{"formula": "rock-salt SnSb", "xc": "r²SCAN", "E_form [eV atom⁻¹]": 0.02}
{"formula": "BaPbIrO4", "sg": "I4mm", "xc": "PBE", "average DOS within approximately ±0.2 eV of the Fermi level [states/eV per atom]": 0.458}
{"formula": "ordered Sc₀.₅Al₀.₅N", "sg": "P4/mmm", "case": "ε_biax = -1.5% in the (100) plane", "xc": "PBE", "cell volume per atom [A^3/atom]": 9.9}
{"formula": "TiO2", "sg": "P6222", "xc": "r²SCAN+D3(BJ)", "remark": "doubtful", "directional harmonic mean hole mass ⟨1/m_h*⟩⁻¹ [m_e]": 1.738, "observed": "TiO2 (anatase, I41/amd): hole mass = 0.8 m_e"}
{"formula": "BaAl2TiO6", "sg": "P4/mmm", "xc": "r²SCAN", "directional harmonic mean hole mass ⟨1/m_h*⟩⁻¹ [m_e]": 1.893}
{"formula": "ordered Mg₀.₅Zn₀.₅Se", "sg": "Cm", "xc": "r²SCAN", "remark": "doubtful: it includes the strain energy of another functional's geometry", "E_form [eV atom⁻¹]": -1.14}
{"formula": "Ta₂VC₃", "sg": "Immm", "case": "ε_biax = -2.4% in the (001) plane", "xc": "r²SCAN+rVV10", "theoretical band-gap energy [eV]": 0.00}
{"formula": "Sr2ScNbO6", "sg": "P4/mmm", "xc": "PBEsol", "theoretical minimum direct energy gap [eV]": 0.871}
{"formula": "Mg₂Pt₂TlHgSi₂", "sg": "P3m1", "case": "+2.4% (0001) biaxial strain, out-of-plane dimension fixed", "xc": "PBE", "remark": "doubtful", "strain energy per atom [meV atom⁻¹]": 10.71}
{"formula": "TiTaCN", "sg": "P4/mmm", "xc": "PBE", "lowest zone-centre optic mode frequency (negative when imaginary) [cm⁻¹]": 209.2}
{"formula": "PtNi₃Ge₄", "sg": "Pm", "case": "ε_biax = +4.5% in the (001) plane", "xc": "PBE", "largest Ge–ligand distance in the first coordination shell [angstrom]": 2.992, "(001) out-of-plane strain [%]": -5.079}
{"formula": "RhPt₂", "sg": "P3̄m1", "xc": "CHGNet 0.3.0 (machine-learned potential)", "lowest zone-centre optic mode frequency (negative when imaginary) [cm⁻¹]": 43.62}
{"formula": "Fe₂Pd", "sg": "I4/mmm", "xc": "PBEsol", "average DOS within approximately ±0.2 eV of the Fermi level [states/eV per atom]": 0.819, "average band velocity magnitude at E_F [10⁵ m/s]": 3.476, "largest single-site spin moment (m_max) [Bohr magnetons]": 2.717}
{"formula": "PtAuSn₈", "sg": "C222", "xc": "PBE", "cell volume per atom [A^3/atom]": 25.6}
{"formula": "Ni₃Zn₃GaPb", "sg": "Amm2", "xc": "PET-OMat-S (machine-learned potential)", "shear modulus (VRH average) [GPa]": 26.48, "Hill Young's modulus E_H [GPa]": 72.28, "Hill-averaged Poisson ratio": 0.365, "polycrystalline longitudinal elastic wave velocity v_l [km s⁻¹]": 3.673, "v_t (polycrystal) [km s⁻¹]": 1.695, "θ_D^el [K]": 232.5}
{"formula": "AlGaO₃", "sg": "R3c", "case": "ε_biax = +2.4% in the (0001) plane", "xc": "LDA", "(0001) out-of-plane strain [%]": -1.519}
{"formula": "B1 VC", "xc": "r²SCAN", "remark": "without LO-TO splitting", "top zone-centre optical mode [cm⁻¹]": 535}
{"formula": "Y₃GaO₆", "sg": "R3", "xc": "PBEsol", "ρ [g/cm³]": 5.548, "average nearest-neighbour interatomic distance [angstrom]": 2.087, "lattice parameter along the a axis [angstrom]": 5.573, "unit-cell parameter c [angstrom]": 14.44, "⟨d⟩ from the Ga site to its 6 NNs [angstrom]": 2.043}
{"formula": "ZnSn₃O₄", "sg": "P4mm", "xc": "MACE-MPA-0+D3(BJ) (machine-learned potential)", "lowest zone-centre optic mode frequency (negative when imaginary) [cm⁻¹]": 19.19}
{"formula": "ordered Mg₀.₅Cd₀.₂₅Zn₀.₂₅Te", "sg": "P3m1", "xc": "PW91", "theoretical minimum direct energy gap [eV]": 1.184}
{"formula": "PtIr3GeSi3", "sg": "Pm", "xc": "PBE", "cell volume per atom [A^3/atom]": 15.1}
{"formula": "Al₄Sb₃N", "sg": "P4̄3m", "xc": "PET-OMat-S (machine-learned potential)", "cell volume per atom [A^3/atom]": 23.5}
{"formula": "Mg₂BiBr", "sg": "R3m", "xc": "PBE+D3(BJ)", "ρ [g/cm³]": 4.324, "average nearest-neighbour interatomic distance [angstrom]": 2.782, "lattice parameter along the a axis [angstrom]": 4.797, "unit-cell parameter c [angstrom]": 19.51, "⟨d⟩ from the Bi site to its 4 NNs [angstrom]": 2.765}
{"formula": "RuCoNiSi₆", "sg": "Imm2", "case": "+4.5% [100]/[001] shear strain", "xc": "PBEsol", "average DOS within approximately ±0.2 eV of the Fermi level [states/eV per atom]": 0.336}